Simulation summary

Within r2SCAN, Y2Fe4SnGe3 in Amm2 is found to have a mean atomic volume of 17.8 Å³/atom. Within r2SCAN, SrCaFe2As3P in Pm is found to have a net magnetization of 0.00 μ_B/atom.